DFT results

scalar-relativistic Hartree-Fock run on Nb–Xe pair (neutral atoms, isolated), lowest electronic state found, classical scattering by the repulsive part of the potential, by centre-of-mass energy (remark: not checked against measurements) finished: momentum-transfer cross section (at 100 eV) = 6.03 Å², momentum-transfer cross section (at 300 eV) = 3.69 Å², momentum-transfer cross section (at 1000 eV) = 1.96 Å², momentum-transfer cross section (at 3000 eV) = 1.05 Å²
scalar-relativistic Hartree-Fock run on Mg–Mo pair (neutral atoms, isolated), lowest electronic state found, classical scattering by the repulsive part of the potential, by centre-of-mass energy (remark: not checked against measurements) finished: momentum-transfer cross section (at 100 eV) = 3.78 Å², momentum-transfer cross section (at 300 eV) = 2.10 Å², momentum-transfer cross section (at 1000 eV) = 1.01 Å², momentum-transfer cross section (at 3000 eV) = 0.476 Å²
scalar-relativistic PBE0 run on Fe–Y pair (neutral atoms, isolated), lowest electronic state found, classical scattering by the repulsive part of the potential, by centre-of-mass energy (remark: not checked against measurements) finished: momentum-transfer cross section (at 100 eV) = 3.56 Å², momentum-transfer cross section (at 300 eV) = 2.33 Å², momentum-transfer cross section (at 1000 eV) = 1.34 Å², momentum-transfer cross section (at 3000 eV) = 0.687 Å²
scalar-relativistic r2SCAN run on He–Te pair (neutral atoms, isolated), lowest electronic state found, classical scattering by the repulsive part of the potential, by centre-of-mass energy (remark: not checked against measurements) finished: momentum-transfer cross section (at 100 eV) = 1.82 Å², momentum-transfer cross section (at 300 eV) = 0.918 Å², momentum-transfer cross section (at 1000 eV) = 0.369 Å², momentum-transfer cross section (at 3000 eV) = 0.138 Å²
scalar-relativistic ωB97M-V run on Cs–Ir pair (neutral atoms, isolated), lowest electronic state found, classical scattering by the repulsive part of the potential, by centre-of-mass energy (remark: not checked against measurements) finished: momentum-transfer cross section (at 100 eV) = 5.67 Å², momentum-transfer cross section (at 300 eV) = 3.82 Å², momentum-transfer cross section (at 1000 eV) = 2.25 Å², momentum-transfer cross section (at 3000 eV) = 1.26 Å²
scalar-relativistic ωB97M-V run on an isolated pair of neutral Mg and Br atoms, lowest electronic state found, classical scattering by the repulsive part of the potential, by centre-of-mass energy (remark: not checked against measurements) finished: momentum-transfer cross section (at 100 eV) = 3.36 Å²
scalar-relativistic PBE0 run on an isolated pair of neutral I and Pt atoms, lowest electronic state found, classical scattering by the repulsive part of the potential, by centre-of-mass energy (remark: not checked against measurements) finished: momentum-transfer cross section (at 100 eV) = 5.72 Å², momentum-transfer cross section (at 300 eV) = 3.84 Å², momentum-transfer cross section (at 1000 eV) = 2.24 Å², momentum-transfer cross section (at 3000 eV) = 1.26 Å²
scalar-relativistic LDA run on S–Rb pair (neutral atoms, isolated), lowest electronic state found, classical scattering by the repulsive part of the potential, by centre-of-mass energy (remark: not checked against measurements) finished: momentum-transfer cross section (at 100 eV) = 4.00 Å², momentum-transfer cross section (at 300 eV) = 2.35 Å², momentum-transfer cross section (at 1000 eV) = 1.12 Å², momentum-transfer cross section (at 3000 eV) = 0.531 Å²
scalar-relativistic PBE0 run on Pd–W pair (neutral atoms, isolated), lowest electronic state found, classical scattering by the repulsive part of the potential, by centre-of-mass energy (remark: not checked against measurements) finished: momentum-transfer cross section (at 100 eV) = 4.90 Å², momentum-transfer cross section (at 300 eV) = 3.30 Å², momentum-transfer cross section (at 1000 eV) = 1.97 Å², momentum-transfer cross section (at 3000 eV) = 1.12 Å²
scalar-relativistic r2SCAN run on Cu–Y pair (neutral atoms, isolated), lowest electronic state found, classical scattering by the repulsive part of the potential, by centre-of-mass energy (remark: not checked against measurements) finished: momentum-transfer cross section (at 100 eV) = 3.82 Å², momentum-transfer cross section (at 300 eV) = 2.41 Å², momentum-transfer cross section (at 1000 eV) = 1.37 Å², momentum-transfer cross section (at 3000 eV) = 0.726 Å²
scalar-relativistic r2SCAN run on P–Re pair (neutral atoms, isolated), lowest electronic state found, classical scattering by the repulsive part of the potential, by centre-of-mass energy (remark: not checked against measurements) finished: momentum-transfer cross section (at 100 eV) = 3.97 Å², momentum-transfer cross section (at 300 eV) = 2.47 Å², momentum-transfer cross section (at 1000 eV) = 1.30 Å², momentum-transfer cross section (at 3000 eV) = 0.667 Å²
scalar-relativistic Hartree-Fock run on F–Pt pair (neutral atoms, isolated), lowest electronic state found, classical scattering by the repulsive part of the potential, by centre-of-mass energy (remark: not checked against measurements) finished: momentum-transfer cross section (at 100 eV) = 3.15 Å², momentum-transfer cross section (at 300 eV) = 1.93 Å², momentum-transfer cross section (at 1000 eV) = 1.02 Å², momentum-transfer cross section (at 3000 eV) = 0.503 Å²
scalar-relativistic CCSD(T) run on Mn–Pd pair (neutral atoms, isolated), lowest electronic state found, classical scattering by the repulsive part of the potential, by centre-of-mass energy (remark: not checked against measurements; less sure, as one determinant describes the pair poorly) finished: momentum-transfer cross section (at 100 eV) = 3.86 Å², momentum-transfer cross section (at 300 eV) = 2.44 Å², momentum-transfer cross section (at 1000 eV) = 1.38 Å², momentum-transfer cross section (at 3000 eV) = 0.736 Å²
scalar-relativistic LDA run on an isolated pair of neutral Rh and Pd atoms, lowest electronic state found, classical scattering by the repulsive part of the potential, by centre-of-mass energy (remark: not checked against measurements) finished: momentum-transfer cross section (at 100 eV) = 4.69 Å², momentum-transfer cross section (at 300 eV) = 3.08 Å², momentum-transfer cross section (at 1000 eV) = 1.81 Å², momentum-transfer cross section (at 3000 eV) = 1.00 Å²
scalar-relativistic CCSD(T) run on Ge–Cd pair (neutral atoms, isolated), lowest electronic state found, classical scattering by the repulsive part of the potential, by centre-of-mass energy (remark: not checked against measurements; a point of its curve is missing) finished: momentum-transfer cross section (at 100 eV) = 4.49 Å², momentum-transfer cross section (at 300 eV) = 2.91 Å²
scalar-relativistic ωB97M-V run on an isolated pair of neutral K and Re atoms, lowest electronic state found, classical scattering by the repulsive part of the potential, by centre-of-mass energy (remark: not checked against measurements) finished: momentum-transfer cross section (at 100 eV) = 4.27 Å², momentum-transfer cross section (at 300 eV) = 2.65 Å², momentum-transfer cross section (at 1000 eV) = 1.45 Å², momentum-transfer cross section (at 3000 eV) = 0.752 Å²
scalar-relativistic r2SCAN run on Co–Hg pair (neutral atoms, isolated), lowest electronic state found, classical scattering by the repulsive part of the potential, by centre-of-mass energy (remark: not checked against measurements) finished: momentum-transfer cross section (at 100 eV) = 4.62 Å², momentum-transfer cross section (at 300 eV) = 2.90 Å², momentum-transfer cross section (at 1000 eV) = 1.63 Å², momentum-transfer cross section (at 3000 eV) = 0.913 Å²
scalar-relativistic CCSD(T) run on N–Ca pair (neutral atoms, isolated), lowest electronic state found, classical scattering by the repulsive part of the potential, by centre-of-mass energy (remark: not checked against measurements; less sure, as one determinant describes the pair poorly; the basis may hold a barely bound electron too tightly) finished: momentum-transfer cross section (at 300 eV) = 1.18 Å², momentum-transfer cross section (at 1000 eV) = 0.512 Å², momentum-transfer cross section (at 3000 eV) = 0.202 Å²
scalar-relativistic LDA run on an isolated pair of neutral H and Li atoms, lowest electronic state found, classical scattering by the repulsive part of the potential, by centre-of-mass energy (remark: not checked against measurements) finished: momentum-transfer cross section (at 100 eV) = 0.213 Å², momentum-transfer cross section (at 300 eV) = 0.0570 Å²
scalar-relativistic CCSD(T) run on Ca–Lu pair (neutral atoms, isolated), lowest electronic state found, classical scattering by the repulsive part of the potential, by centre-of-mass energy (remark: not checked against measurements; less sure, as one determinant describes the pair poorly) finished: momentum-transfer cross section (at 100 eV) = 4.30 Å², momentum-transfer cross section (at 300 eV) = 2.60 Å², momentum-transfer cross section (at 1000 eV) = 1.41 Å²
scalar-relativistic r2SCAN run on an isolated pair of neutral B and Y atoms, lowest electronic state found, classical scattering by the repulsive part of the potential, by centre-of-mass energy (remark: not checked against measurements) finished: momentum-transfer cross section (at 100 eV) = 2.42 Å², momentum-transfer cross section (at 300 eV) = 1.34 Å², momentum-transfer cross section (at 1000 eV) = 0.596 Å², momentum-transfer cross section (at 3000 eV) = 0.247 Å²
scalar-relativistic r2SCAN run on an isolated pair of neutral Ne and Xe atoms, lowest electronic state found, classical scattering by the repulsive part of the potential, by centre-of-mass energy (remark: this method missed its lab check on noble gases' repulsion below 80 eV) finished: momentum-transfer cross section (at 100 eV) = 3.61 Å², momentum-transfer cross section (at 300 eV) = 2.16 Å², momentum-transfer cross section (at 1000 eV) = 1.06 Å², momentum-transfer cross section (at 3000 eV) = 0.494 Å²
scalar-relativistic Hartree-Fock run on He–N pair (neutral atoms, isolated), lowest electronic state found, classical scattering by the repulsive part of the potential, by centre-of-mass energy (remark: not checked against measurements) finished: momentum-transfer cross section (at 100 eV) = 0.581 Å², momentum-transfer cross section (at 300 eV) = 0.257 Å², momentum-transfer cross section (at 1000 eV) = 0.0763 Å², momentum-transfer cross section (at 3000 eV) = 0.0185 Å²
scalar-relativistic LDA run on In–Ir pair (neutral atoms, isolated), lowest electronic state found, classical scattering by the repulsive part of the potential, by centre-of-mass energy (remark: not checked against measurements) finished: momentum-transfer cross section (at 100 eV) = 5.44 Å², momentum-transfer cross section (at 300 eV) = 3.61 Å², momentum-transfer cross section (at 1000 eV) = 2.10 Å², momentum-transfer cross section (at 3000 eV) = 1.19 Å²
scalar-relativistic r2SCAN run on an isolated pair of neutral Si and Te atoms, lowest electronic state found, classical scattering by the repulsive part of the potential, by centre-of-mass energy (remark: not checked against measurements) finished: momentum-transfer cross section (at 100 eV) = 4.16 Å², momentum-transfer cross section (at 300 eV) = 2.45 Å², momentum-transfer cross section (at 1000 eV) = 1.26 Å², momentum-transfer cross section (at 3000 eV) = 0.597 Å²
scalar-relativistic MP2 run on Li–Rh pair (neutral atoms, isolated), lowest electronic state found, classical scattering by the repulsive part of the potential, by centre-of-mass energy (remark: not checked against measurements) finished: momentum-transfer cross section (at 100 eV) = 1.86 Å², momentum-transfer cross section (at 300 eV) = 1.00 Å², momentum-transfer cross section (at 1000 eV) = 0.444 Å², momentum-transfer cross section (at 3000 eV) = 0.175 Å²
scalar-relativistic MP2 run on isolated system of two neutral nickel atoms, lowest electronic state found, classical scattering by the repulsive part of the potential, by centre-of-mass energy (remark: not checked against measurements; less sure, as one determinant describes the pair poorly; far from CCSD(T), as second order isn't enough) finished: momentum-transfer cross section (at 100 eV) = 3.23 Å², momentum-transfer cross section (at 300 eV) = 2.04 Å², momentum-transfer cross section (at 1000 eV) = 1.08 Å², momentum-transfer cross section (at 3000 eV) = 0.573 Å²
scalar-relativistic r2SCAN run on an isolated pair of neutral Si and Ga atoms, lowest electronic state found, classical scattering by the repulsive part of the potential, by centre-of-mass energy (remark: not checked against measurements) finished: momentum-transfer cross section (at 100 eV) = 3.06 Å², momentum-transfer cross section (at 300 eV) = 1.80 Å², momentum-transfer cross section (at 1000 eV) = 0.920 Å², momentum-transfer cross section (at 3000 eV) = 0.426 Å²
scalar-relativistic ωB97M-V run on F–I pair (neutral atoms, isolated), lowest electronic state found, classical scattering by the repulsive part of the potential, by centre-of-mass energy (remark: not checked against measurements) finished: momentum-transfer cross section (at 100 eV) = 3.25 Å², momentum-transfer cross section (at 300 eV) = 2.01 Å², momentum-transfer cross section (at 1000 eV) = 0.980 Å², momentum-transfer cross section (at 3000 eV) = 0.455 Å²
scalar-relativistic PBE0 run on Xe–Pb pair (neutral atoms, isolated), lowest electronic state found, classical scattering by the repulsive part of the potential, by centre-of-mass energy (remark: not checked against measurements) finished: momentum-transfer cross section (at 100 eV) = 6.47 Å², momentum-transfer cross section (at 300 eV) = 4.13 Å², momentum-transfer cross section (at 1000 eV) = 2.39 Å², momentum-transfer cross section (at 3000 eV) = 1.32 Å²
scalar-relativistic PBE0 run on V–Ni pair (neutral atoms, isolated), lowest electronic state found, classical scattering by the repulsive part of the potential, by centre-of-mass energy (remark: not checked against measurements) finished: momentum-transfer cross section (at 100 eV) = 2.99 Å², momentum-transfer cross section (at 300 eV) = 1.86 Å², momentum-transfer cross section (at 1000 eV) = 1.01 Å², momentum-transfer cross section (at 3000 eV) = 0.530 Å²
scalar-relativistic PBE0 run on N–Zn pair (neutral atoms, isolated), lowest electronic state found, classical scattering by the repulsive part of the potential, by centre-of-mass energy (remark: not checked against measurements) finished: momentum-transfer cross section (at 100 eV) = 2.14 Å², momentum-transfer cross section (at 300 eV) = 1.19 Å², momentum-transfer cross section (at 1000 eV) = 0.579 Å², momentum-transfer cross section (at 3000 eV) = 0.250 Å²